Computed values

- gaseous ClCN, name: cyanogen chloride: G0W0@ωB97X-D3(BJ)//ωB97X-D3(BJ) (remark: not checked against measurements) vertical ionization energy from occupied level 5 (counted from the HOMO, degenerate levels as one) 28.1 eV, vertical ionization energy from occupied level 6 (counted from the HOMO, degenerate levels as one) 29.8 eV